Calculated properties

crystal; symmetry; system; theory; net magnetization [μB per atom]
MgTa3Fe8; R3m; -; PBEsol; 0.94
Ti3Ta2AlC2; P3m1; on the lattice of Zr3Ta2AlC2; r2SCAN; 0.12
MnIrCoGe; F-43m; -; LDA (VWN); 1.25
plutonium(III) oxide (Pu2O3); P-3m1; +3.6% axial strain in the [11-20] direction; HSE06; 2.00